Relaxed structures from a DFT study of a C vacancy near the interface of SiO2 on the polar faces of 4H-SiC (model 3)

They can include metastable forms and reference structures, such as a clean host or a free molecule. Learned potentials proposed many of the starting structures, and made any amorphous part.

A periodic cell (C90H8O62Si119, charge -1, net moment 1 μB), relaxed in r2SCAN:
279
Lattice="11.0972 0 0 -0.4268 11.089 0 -0.2774 0.1456 26.3739" pbc="T T T"
C 0.047 0.116 0.641
C 8.05 0.842 0.617
C 4.106 4.492 0.627
C 3.296 7.499 0.575
C 5.024 1.533 0.716
C 10.127 3.055 0.729
C 7.119 3.777 0.683
C 0.362 8.136 0.714
Si 10.102 9.419 0.679
C 5.5 9.675 0.703
C 1.968 2.203 0.781
C 1.139 5.239 0.758
C 9.257 6.018 0.83
C 6.302 6.721 0.802
C 2.406 10.422 0.815
C 8.389 8.983 1.093
Si 9.789 1.289 1.236
Si 6.739 2.035 1.304
Si 3.714 2.752 1.27
Si 0.726 3.516 1.348
Si 8.834 4.277 1.327
Si 5.836 4.99 1.321
Si 2.856 5.751 1.266
Si 5.014 7.953 1.316
Si 2.007 8.666 1.349
Si 7.205 10.217 1.253
Si 4.18 10.89 1.287
Si -0.129 6.481 1.383
Si 7.989 7.254 1.446
Si 1.593 0.527 1.594
C 9.748 1.295 3.17
C 6.744 1.987 3.193
C 3.722 2.741 3.187
C 0.74 3.501 3.24
C 8.842 4.236 3.225
C 5.844 4.951 3.214
C 2.864 5.716 3.183
C 4.96 7.901 3.21
C 2.01 8.664 3.245
C 4.209 10.852 3.197
C -0.124 6.467 3.266
C 7.975 7.179 3.319
C 10.109 9.42 3.311
C 1.613 0.525 3.391
Si 6.417 0.2 3.824
Si 8.446 2.503 3.824
Si 5.438 3.217 3.826
Si 2.449 3.989 3.832
Si 4.559 6.183 3.84
Si 3.355 1.016 3.88
Si 0.322 1.786 3.894
Si 10.552 4.741 3.864
Si 7.555 5.452 3.876
Si 1.586 6.942 3.864
Si 9.693 7.728 3.885
Si 6.651 8.381 3.909
Si 3.716 9.147 3.857
Si 0.688 9.869 3.905
Si 8.916 10.684 3.853
C 6.311 0.255 5.733
C 8.434 2.492 5.732
C 5.438 3.224 5.729
C 2.453 3.979 5.741
C 4.572 6.187 5.742
C 3.324 1.019 5.77
C 0.313 1.766 5.782
C 10.56 4.721 5.765
C 7.561 5.437 5.769
C 1.597 6.934 5.768
C 9.7 7.666 5.795
C 6.699 8.387 5.799
C 3.727 9.146 5.759
C 0.755 9.884 5.811
C 8.841 10.636 5.765
Si 6.725 1.991 6.341
Si 1.602 0.524 6.396
Si 9.702 1.266 6.381
Si 3.733 2.747 6.367
Si 0.746 3.493 6.385
Si 8.855 4.218 6.367
Si 5.852 4.953 6.363
Si 2.87 5.702 6.379
Si -0.112 6.449 6.394
Si 7.998 7.164 6.388
Si 4.992 7.905 6.39
Si 2.023 8.655 6.404
Si 10.133 9.393 6.39
Si 7.148 10.117 6.383
Si 4.169 10.864 6.369
C 6.714 1.992 8.234
C 1.594 0.533 8.3
C 9.707 1.258 8.265
C 3.723 2.748 8.256
C 0.75 3.491 8.282
C 8.863 4.222 8.254
C 5.848 4.959 8.253
C 2.868 5.701 8.277
C -0.101 6.452 8.293
C 8.001 7.175 8.277
C 4.99 7.907 8.281
C 2.022 8.652 8.305
C 10.132 9.4 8.303
C 7.148 10.114 8.275
C 4.156 10.867 8.263
Si 7.145 3.728 8.842
Si 8 0.757 8.868
Si 4.995 1.512 8.87
Si 2.028 2.259 8.92
Si 10.137 2.98 8.884
Si 4.138 4.466 8.895
Si 1.167 5.217 8.921
Si 9.289 5.955 8.895
Si 6.294 6.688 8.882
Si 3.288 7.416 8.932
Si 0.315 8.177 8.947
Si 8.435 8.891 8.928
Si 5.433 9.633 8.891
Si 2.446 10.38 8.914
Si 10.552 11.122 8.93
C 7.99 0.75 10.745
C 7.148 3.733 10.711
C 4.981 1.514 10.76
C 2.03 2.269 10.836
C 10.136 2.972 10.768
C 4.131 4.47 10.793
C 1.162 5.221 10.827
C 9.305 5.961 10.785
C 6.302 6.693 10.764
C 3.282 7.413 10.847
C 8.442 8.884 10.848
C 5.428 9.629 10.779
C 2.439 10.386 10.815
C 10.542 11.133 10.85
C 0.32 8.191 10.878
Si 6.708 2.001 11.29
Si 8.867 4.225 11.325
Si 5.86 4.964 11.318
Si 1.591 0.54 11.445
Si 9.654 1.272 11.435
Si 0.726 3.496 11.423
Si 8.009 7.139 11.449
Si 5.007 7.899 11.401
Si 7.141 10.117 11.393
Si 4.154 10.871 11.391
Si 3.746 2.76 11.471
Si 2.857 5.683 11.486
Si -0.1 6.46 11.476
Si 2.033 8.679 11.499
Si 10.134 9.419 11.525
C 6.701 1.982 13.103
C 5.842 4.971 13.137
C 8.892 4.239 13.152
C 1.589 0.576 13.333
C 0.695 3.506 13.308
C 5.012 7.869 13.278
C 7.124 10.096 13.27
C 4.168 10.868 13.275
C 9.598 1.286 13.365
C -0.076 6.475 13.403
C 8.012 7.096 13.382
C 2.064 8.71 13.441
C 3.777 2.768 13.455
C 2.851 5.664 13.451
C 10.137 9.449 13.498
Si 6.299 0.315 13.766
Si 3.344 1.013 13.919
Si 0.223 1.784 13.856
Si 8.268 2.637 13.872
Si 5.632 3.284 13.901
Si 10.5 4.748 13.906
Si 7.521 5.25 13.897
Si 4.619 6.126 13.874
Si 6.724 8.34 13.857
Si 9.7 7.671 14.034
Si 3.837 9.149 13.971
Si 8.758 10.651 14.011
Si 2.375 3.903 14.052
Si 1.638 6.985 14.051
Si 0.791 9.982 14.081
C 7.146 3.711 15.123
O 6.386 0.517 15.383
O 3.408 0.847 15.544
O 0.073 1.864 15.472
O 10.203 4.824 15.543
O 4.844 5.93 15.488
H 9.686 7.638 15.518
O 6.685 8.251 15.485
O 4.202 9.134 15.608
O 8.421 10.684 15.647
O 2.039 3.629 15.69
O 1.773 7.192 15.69
O 1.006 10.236 15.73
H 7.152 3.701 16.208
Si 7.059 11.099 16.448
Si 1.001 2.643 16.535
Si 5.525 8.74 16.505
Si 2.392 0.167 16.6
Si 10.513 4.888 17.128
Si 4.702 6.035 17.083
Si 1.869 6.758 17.248
O 1.69 1.439 17.349
O 6.272 9.946 17.296
O 7.804 1.241 17.421
O 0.003 3.432 17.537
O 0.588 5.881 17.524
O 3.17 5.852 17.505
O 5.188 7.526 17.518
O 5.516 4.857 17.806
O 2.743 10.548 17.812
O 9.334 5.501 18.059
O 1.856 7.86 18.432
Si 7.548 1.66 18.937
O 7.041 3.191 19.049
Si 5.737 4.131 19.232
O 10.532 7.7 19.41
Si 2.593 10.569 19.425
Si 9.652 6.322 19.457
O 6.458 0.697 19.671
O 8.967 1.507 19.691
O 4.471 3.222 19.673
Si 0.936 8.254 19.726
O 1.166 9.868 19.82
O 3.833 9.65 19.926
O 8.2 6.735 20.004
O 3.077 0.976 20.056
O 6.007 5.275 20.336
O 10.463 5.283 20.409
O 5.911 7.94 20.423
Si 3.844 2.211 20.788
Si 6.787 6.627 20.764
Si 4.801 8.957 21.017
O 1.388 7.682 21.185
Si 6.268 0.619 21.297
Si 9.062 1.669 21.291
O 9.405 3.189 21.619
O 5.024 1.568 21.697
O 2.891 3.057 21.771
Si 10.32 4.487 21.808
O 5.58 10.179 21.759
O 10.184 0.726 21.921
O 7.619 1.245 21.926
O 3.878 8.08 21.997
O 2.748 5.697 22.088
O 7.079 6.514 22.35
Si 2.506 7.288 22.297
O 0.647 4.139 22.465
Si 2.251 4.258 22.643
O 9.493 5.4 22.819
O 8.926 9.642 23.009
Si 8.18 6.058 23.436
Si 9.602 11.084 23.354
O 2.134 7.639 23.866
O 0.408 0.202 23.992
O 2.66 4.202 24.219
O 8.793 7.3 24.22
O 8.995 0.72 24.372
Si 8.472 8.851 24.372
O 7.515 5.128 24.548
O 7.348 2.555 24.616
O 4.25 8.974 24.649
O 6.307 0.157 24.686
O 5.203 3.936 24.657
O 6.88 8.923 24.699
O 4.139 6.325 24.759
Si 7.613 1.056 25.129
Si 3.898 4.757 25.134
Si 3.302 7.701 25.054
Si 6.724 3.901 25.211
Si 5.56 9.731 25.229
O 9.543 9.458 25.379
Si 0.884 0.513 25.497
O 1.449 2.064 25.707
O 1.772 10.609 25.748
H 4.735 1.66 25.992
H 9.892 3.241 26.004
H 0.796 5.379 26.034
H 0.258 8.086 26.02
H 8.982 6.217 26.114
H 6.108 6.875 26.083

A periodic cell (C90H8O62Si119, charge +2), relaxed in HSE06:
279
Lattice="11.0972 0 0 -0.4268 11.089 0 -0.2774 0.1456 26.3739" pbc="T T T"
C 4.112 4.492 0.603
C 3.265 7.479 0.59
C 0.033 0.052 0.746
C 8.026 0.788 0.703
C 5.021 1.525 0.697
C 1.949 2.18 0.744
C 10.122 3.012 0.728
C 7.127 3.768 0.678
C 1.145 5.219 0.744
C 5.499 9.642 0.713
C 9.288 5.967 0.794
C 6.301 6.706 0.762
C 0.326 8.168 0.785
C 2.402 10.408 0.828
C 8.503 8.97 0.852
Si 3.703 2.754 1.228
Si 9.778 1.264 1.26
Si 6.723 2.04 1.294
Si 0.721 3.497 1.332
Si 8.839 4.241 1.315
Si 5.833 4.974 1.295
Si 2.858 5.734 1.26
Si 8.014 7.19 1.337
Si 4.993 7.923 1.289
Si 7.151 10.194 1.347
Si 4.169 10.89 1.27
Si -0.111 6.452 1.363
Si 2.024 8.653 1.364
Si 10.235 9.447 1.388
Si 1.621 0.544 1.614
C 9.72 1.278 3.187
C 6.734 2.013 3.185
C 3.717 2.757 3.159
C 0.74 3.497 3.225
C 8.851 4.236 3.21
C 5.854 4.974 3.19
C 2.877 5.728 3.173
C -0.104 6.458 3.247
C 8.016 7.227 3.221
C 4.997 7.941 3.189
C 4.165 10.873 3.184
C 2.033 8.66 3.252
C 10.172 9.415 3.27
C 1.612 0.538 3.406
Si 8.436 2.518 3.845
Si 5.418 3.256 3.825
Si 2.453 3.999 3.831
Si 7.566 5.452 3.845
Si 4.567 6.189 3.841
Si 6.223 0.36 3.854
Si 3.334 1.058 3.893
Si 0.33 1.803 3.915
Si 10.563 4.735 3.864
Si 1.605 6.937 3.874
Si 9.731 7.684 3.891
Si 6.67 8.278 3.894
Si 3.725 9.162 3.87
Si 9.045 10.701 3.923
Si 0.786 9.885 3.954
C 6.311 0.28 5.708
C 8.437 2.512 5.727
C 5.441 3.25 5.711
C 2.462 3.996 5.726
C 10.572 4.736 5.749
C 7.575 5.473 5.727
C 4.584 6.212 5.723
C 6.718 8.43 5.725
C 3.733 9.168 5.749
C 8.864 10.643 5.748
C 3.33 1.041 5.765
C 0.32 1.784 5.781
C 1.61 6.947 5.758
C 9.72 7.69 5.765
C 0.759 9.897 5.813
Si 1.611 0.55 6.416
Si 9.715 1.302 6.394
Si 6.728 2.029 6.35
Si 3.739 2.772 6.377
Si 0.759 3.515 6.393
Si 8.867 4.245 6.363
Si 5.863 4.979 6.357
Si 2.882 5.715 6.383
Si -0.091 6.456 6.397
Si 8.021 7.187 6.377
Si 4.992 7.929 6.382
Si 2.035 8.66 6.42
Si 10.154 9.396 6.426
Si 7.155 10.145 6.374
Si 4.16 10.883 6.386
C 9.716 1.274 8.249
C 6.72 2.01 8.216
C 3.733 2.769 8.243
C 8.871 4.245 8.229
C 5.861 4.98 8.227
C 8.011 7.202 8.241
C 5.011 7.93 8.25
C 7.158 10.135 8.238
C 1.606 0.551 8.293
C 0.762 3.51 8.268
C 2.882 5.72 8.26
C -0.09 6.473 8.273
C 2.035 8.671 8.293
C 10.143 9.418 8.295
C 4.167 10.888 8.251
Si 7.156 3.749 8.833
Si 10.992 0.055 8.937
Si 8.009 0.779 8.862
Si 5.002 1.534 8.873
Si 2.041 2.281 8.926
Si 10.148 3.002 8.878
Si 4.151 4.485 8.893
Si 1.181 5.236 8.92
Si 9.301 5.975 8.884
Si 6.307 6.706 8.87
Si 3.304 7.433 8.929
Si 8.444 8.911 8.926
Si 5.444 9.653 8.886
Si 2.458 10.399 8.921
Si 0.331 8.191 8.954
C 8.002 0.765 10.721
C 4.993 1.532 10.743
C 10.148 2.989 10.743
C 7.16 3.751 10.685
C 6.317 6.713 10.734
C -0.115 0.064 10.832
C 2.045 2.288 10.82
C 4.143 4.487 10.773
C 1.175 5.241 10.806
C 9.317 5.982 10.756
C 3.298 7.431 10.824
C 8.455 8.902 10.823
C 5.443 9.647 10.758
C 2.456 10.405 10.802
C 0.336 8.21 10.859
Si 6.721 2.018 11.276
Si 8.879 4.244 11.305
Si 5.872 4.983 11.301
Si 1.606 0.56 11.439
Si 9.665 1.291 11.428
Si 0.738 3.516 11.412
Si 8.022 7.155 11.437
Si 5.023 7.915 11.389
Si 7.154 10.136 11.386
Si 4.173 10.891 11.391
Si 3.761 2.778 11.472
Si 2.871 5.701 11.48
Si -0.087 6.478 11.466
Si 2.05 8.697 11.495
Si 10.149 9.438 11.518
C 6.716 1.999 13.077
C 8.908 4.257 13.118
C 5.856 4.99 13.108
C 1.606 0.595 13.312
C 9.609 1.305 13.342
C 0.707 3.524 13.282
C 5.029 7.883 13.253
C 7.141 10.111 13.25
C 4.193 10.887 13.265
C 3.796 2.785 13.438
C 2.865 5.68 13.427
C -0.062 6.493 13.375
C 8.027 7.108 13.351
C 2.083 8.728 13.418
C 10.155 9.465 13.466
Si 6.328 0.337 13.767
Si 0.238 1.802 13.835
Si 8.281 2.659 13.847
Si 6.741 8.353 13.836
Si 3.361 1.028 13.913
Si 5.651 3.304 13.876
Si 10.511 4.766 13.886
Si 7.536 5.265 13.868
Si 4.634 6.14 13.86
Si 2.388 3.917 14.035
Si 1.652 7.003 14.033
Si 9.714 7.687 14.008
Si 3.859 9.165 13.957
Si 8.778 10.665 13.992
Si 0.809 10 14.064
C 7.162 3.733 15.085
O 6.463 0.566 15.375
O 0.086 1.879 15.442
O 3.423 0.844 15.53
O 10.197 4.838 15.509
O 4.861 5.933 15.464
H 9.694 7.66 15.488
O 6.71 8.251 15.455
O 4.238 9.147 15.579
O 8.461 10.679 15.619
O 2.047 3.638 15.657
O 1.775 7.212 15.662
O 1.016 10.254 15.701
H 7.165 3.728 16.17
Si 7.117 11.104 16.446
Si 1.01 2.657 16.51
Si 5.556 8.744 16.48
Si 2.397 0.176 16.589
Si 10.509 4.895 17.096
Si 4.71 6.048 17.063
Si 1.863 6.768 17.219
O 1.702 1.456 17.32
O 6.304 9.95 17.26
O 7.921 1.194 17.461
O 0.005 3.444 17.498
O 0.582 5.891 17.477
O 3.173 5.881 17.467
O 5.212 7.534 17.488
O 5.507 4.869 17.799
O 2.716 10.542 17.81
O 9.327 5.499 18.028
O 1.831 7.856 18.414
Si 7.608 1.667 18.95
O 7.034 3.173 18.991
Si 5.733 4.105 19.201
Si 9.623 6.285 19.442
O 10.517 7.652 19.427
Si 2.581 10.542 19.422
O 4.474 3.185 19.634
O 6.545 0.68 19.686
Si 0.916 8.227 19.709
O 8.997 1.617 19.784
O 1.162 9.835 19.835
O 3.832 9.629 19.924
O 8.177 6.712 20
O 3.067 0.948 20.06
O 6.011 5.214 20.343
O 10.392 5.191 20.377
O 5.867 7.867 20.522
Si 3.853 2.185 20.754
Si 6.78 6.563 20.778
Si 4.777 8.945 21.038
O 1.369 7.632 21.164
Si 6.283 0.604 21.29
Si 9.047 1.696 21.385
O 5.032 1.545 21.666
O 2.936 3.055 21.76
O 9.426 3.182 21.846
Si 10.356 4.495 21.826
O 5.589 10.165 21.754
O 10.111 0.657 22.015
O 7.604 1.236 21.991
O 2.807 5.711 22.105
O 3.815 8.155 22.067
Si 2.476 7.288 22.284
O 0.702 4.151 22.433
O 7.134 6.405 22.363
Si 2.3 4.261 22.607
O 9.657 5.542 22.826
O 8.749 9.632 23.303
Si 8.261 6.002 23.428
Si 9.498 11.061 23.446
O 2.027 7.597 23.862
O -0.13 11.031 24.12
O 2.697 4.198 24.204
O 8.659 7.272 24.345
Si 8.057 8.733 24.443
O 9.033 0.808 24.506
O 7.744 4.931 24.506
O 6.45 8.619 24.548
O 5.266 4.105 24.625
O 7.158 2.43 24.702
O 3.957 9.118 24.739
O 5.946 11.11 24.705
O 4.093 6.403 24.783
Si 3.169 7.72 25.039
Si 3.906 4.816 25.093
Si 7.592 0.985 25.192
Si 6.752 3.885 25.189
Si 5.389 9.672 25.196
Si 0.825 0.402 25.553
O 1.358 1.971 25.723
O 8.487 9.441 25.843
O 1.74 10.559 25.8
H 4.749 1.657 25.973
H 9.88 3.182 26.004
H 0.816 5.355 26.019
H 6.04 6.849 26.041
H 9.035 6.133 26.079
H 0.052 8.323 26.062

A periodic cell (C90H8O62Si119, charge +1, net moment 1 μB), relaxed in HSE06:
279
Lattice="11.0972 0 0 -0.4268 11.089 0 -0.2774 0.1456 26.3739" pbc="T T T"
C 5.536 9.612 0.513
C 8.041 0.806 0.567
C 4.126 4.479 0.6
C 3.281 7.47 0.578
Si 7.344 10.069 0.614
C 0.03 0.012 0.736
C 5.038 1.505 0.68
C 1.957 2.151 0.737
C 10.138 2.99 0.738
C 7.141 3.737 0.68
C 1.162 5.196 0.755
C 9.296 5.949 0.837
C 6.339 6.68 0.772
C 0.337 8.141 0.797
C 2.427 10.385 0.813
Si 9.767 1.231 1.233
Si 3.72 2.726 1.217
Si 5.044 7.933 1.232
Si 4.231 10.849 1.222
Si 6.75 1.984 1.276
Si 0.736 3.47 1.339
Si 8.852 4.213 1.332
Si 5.855 4.948 1.303
Si 2.877 5.722 1.263
C 8.486 8.895 1.314
Si -0.096 6.425 1.383
Si 2.04 8.634 1.366
Si 10.236 9.408 1.415
Si 8.021 7.139 1.457
Si 1.636 0.508 1.604
C 3.739 2.722 3.15
C 9.713 1.211 3.175
C 6.764 1.947 3.178
C 0.757 3.456 3.23
C 8.866 4.196 3.228
C 5.877 4.933 3.197
C 2.907 5.705 3.175
C 5.051 7.94 3.16
C 4.223 10.829 3.158
C -0.081 6.421 3.265
C 8.022 7.15 3.327
C 2.055 8.633 3.255
C 10.198 9.382 3.313
C 1.637 0.5 3.398
Si 8.455 2.468 3.839
Si 5.447 3.203 3.815
Si 2.476 3.966 3.825
Si 4.609 6.182 3.825
Si 6.316 0.254 3.871
Si 3.373 1.012 3.87
Si 0.331 1.747 3.901
Si 10.58 4.696 3.871
Si 7.579 5.406 3.888
Si 1.629 6.909 3.877
Si 9.75 7.646 3.915
Si 6.731 8.36 3.909
Si 3.76 9.131 3.85
Si 8.945 10.615 3.922
Si 0.799 9.854 3.964
C 6.324 0.251 5.739
C 8.456 2.473 5.732
C 5.461 3.215 5.711
C 2.482 3.965 5.725
C 4.609 6.187 5.72
C 3.757 9.138 5.744
C 3.352 1.006 5.755
C 0.336 1.748 5.777
C 10.589 4.703 5.759
C 7.591 5.426 5.764
C 1.63 6.917 5.764
C 9.741 7.657 5.791
C 6.736 8.397 5.764
C 0.782 9.867 5.827
C 8.883 10.609 5.776
Si 1.631 0.519 6.409
Si 9.732 1.259 6.395
Si 6.745 1.992 6.354
Si 3.759 2.737 6.367
Si 0.777 3.479 6.387
Si 8.885 4.203 6.373
Si 5.878 4.945 6.361
Si 2.906 5.687 6.376
Si -0.072 6.425 6.403
Si 8.032 7.155 6.388
Si 5.018 7.901 6.385
Si 2.06 8.632 6.418
Si 10.17 9.37 6.432
Si 7.173 10.113 6.4
Si 4.183 10.853 6.385
C 6.738 1.986 8.228
C 3.75 2.74 8.243
C 8.891 4.214 8.244
C 5.874 4.952 8.237
C 1.624 0.525 8.295
C 9.734 1.248 8.259
C 0.78 3.481 8.27
C 2.901 5.693 8.262
C -0.071 6.443 8.284
C 8.029 7.172 8.258
C 5.024 7.903 8.261
C 2.054 8.644 8.299
C 10.162 9.39 8.309
C 7.175 10.11 8.266
C 4.181 10.86 8.258
Si 7.172 3.724 8.839
Si 8.026 0.754 8.87
Si 5.019 1.507 8.872
Si 2.058 2.254 8.923
Si 10.166 2.974 8.883
Si 4.166 4.457 8.893
Si 1.199 5.208 8.918
Si 9.318 5.948 8.89
Si 6.322 6.68 8.875
Si 3.321 7.406 8.93
Si 8.461 8.883 8.935
Si 5.459 9.627 8.893
Si 2.474 10.373 8.921
Si -0.516 11.118 8.938
Si 0.348 8.165 8.956
C 8.017 0.746 10.733
C 5.007 1.512 10.748
C 7.175 3.732 10.695
C 6.33 6.691 10.744
C 2.059 2.267 10.824
C 10.164 2.968 10.753
C 4.157 4.465 10.778
C 1.191 5.219 10.81
C 9.332 5.96 10.767
C 3.312 7.409 10.831
C 8.469 8.88 10.837
C 5.456 9.627 10.768
C 2.47 10.384 10.808
C -0.527 11.131 10.84
C 0.351 8.187 10.866
Si 6.734 1.999 11.28
Si 8.894 4.223 11.311
Si 5.885 4.962 11.306
Si 1.62 0.539 11.44
Si 9.68 1.271 11.432
Si 0.753 3.495 11.415
Si 8.036 7.134 11.442
Si 5.036 7.896 11.393
Si 7.168 10.116 11.391
Si 4.186 10.871 11.392
Si 3.774 2.757 11.471
Si 2.885 5.68 11.48
Si -0.073 6.455 11.468
Si 2.064 8.677 11.495
Si 10.164 9.416 11.521
C 6.727 1.984 13.083
C 8.919 4.24 13.128
C 5.865 4.975 13.117
C 1.617 0.579 13.317
C 9.622 1.288 13.349
C 0.72 3.509 13.289
C 5.041 7.869 13.26
C 7.153 10.095 13.259
C 4.205 10.873 13.27
C 3.807 2.77 13.442
C 2.875 5.665 13.432
C -0.051 6.475 13.38
C 8.038 7.09 13.362
C 2.096 8.713 13.422
C 10.167 9.448 13.474
Si 6.339 0.323 13.771
Si 0.249 1.787 13.839
Si 6.753 8.338 13.842
Si 3.372 1.013 13.914
Si 8.292 2.642 13.852
Si 5.661 3.288 13.881
Si 10.522 4.75 13.895
Si 7.546 5.248 13.874
Si 4.643 6.129 13.862
Si 2.4 3.903 14.037
Si 1.66 6.989 14.032
Si 9.726 7.67 14.012
Si 3.871 9.152 13.958
Si 8.791 10.65 13.997
Si 0.82 9.984 14.065
C 7.172 3.716 15.093
O 6.475 0.559 15.381
O 0.095 1.874 15.447
O 3.431 0.836 15.533
O 10.208 4.83 15.523
O 4.86 5.941 15.471
H 9.708 7.643 15.493
O 6.721 8.246 15.464
O 4.25 9.146 15.582
O 8.475 10.674 15.628
O 2.06 3.633 15.664
O 1.766 7.206 15.662
O 1.022 10.244 15.704
H 7.172 3.712 16.178
Si 1.02 2.653 16.512
Si 5.569 8.751 16.484
Si 7.133 11.107 16.451
Si 2.401 0.171 16.586
Si 10.517 4.888 17.112
Si 4.702 6.068 17.065
Si 1.853 6.779 17.221
O 1.708 1.451 17.322
O 6.32 9.954 17.266
O 7.941 1.203 17.46
O 0.019 3.438 17.508
O 0.585 5.889 17.493
O 3.169 5.904 17.478
O 5.215 7.547 17.496
O 5.492 4.89 17.803
O 2.716 10.543 17.811
O 9.338 5.479 18.057
O 1.808 7.878 18.403
Si 7.607 1.704 18.938
O 6.992 3.19 18.964
Si 5.703 4.128 19.206
O 10.492 7.679 19.405
Si 2.567 10.553 19.421
Si 9.6 6.311 19.453
O 4.431 3.223 19.636
O 6.555 0.698 19.664
Si 0.893 8.244 19.7
O 8.991 1.734 19.777
O 1.143 9.852 19.83
O 3.81 9.631 19.915
O 8.138 6.75 19.958
O 3.058 0.959 20.058
O 5.998 5.229 20.351
O 10.345 5.272 20.459
O 5.843 7.884 20.532
Si 3.825 2.209 20.754
Si 6.765 6.583 20.777
Si 4.748 8.959 21.04
O 1.338 7.635 21.148
Si 6.278 0.636 21.266
Si 9.044 1.791 21.382
O 5.033 1.588 21.64
O 5.552 10.203 21.724
O 2.884 3.054 21.761
O 9.356 3.281 21.892
Si 10.31 4.583 21.914
O 10.166 0.775 21.952
O 7.609 1.259 21.954
O 3.773 8.163 22.049
O 2.784 5.708 22.069
O 7.153 6.431 22.349
Si 2.443 7.281 22.272
O 0.665 4.194 22.478
Si 2.273 4.274 22.617
O 9.654 5.646 22.94
O 8.716 9.725 23.124
Si 9.501 11.13 23.358
Si 8.234 6.129 23.495
O 1.973 7.548 23.845
O 6.225 8.732 24.119
O -0.164 11.019 24.105
O 2.704 4.217 24.2
Si 7.831 8.926 24.22
O 9.02 0.943 24.337
O 8.503 7.479 24.359
O 6.244 0.156 24.592
O 7.175 2.528 24.592
O 5.276 4.157 24.617
O 7.714 5.069 24.579
O 3.794 9.169 24.638
O 4.077 6.432 24.767
Si 7.572 1.053 25.05
Si 3.12 7.73 25.022
Si 5.252 9.748 24.976
Si 3.911 4.843 25.097
Si 6.761 3.935 25.192
Si 0.809 0.373 25.546
O 7.882 9.87 25.533
O 1.35 1.942 25.715
O 1.728 10.533 25.789
H 4.776 1.649 25.956
H 9.889 3.168 26.014
H 0.826 5.335 26.031
H 9.005 6.155 26.123
H 6.15 6.823 26.053
H 0.047 8.29 26.074
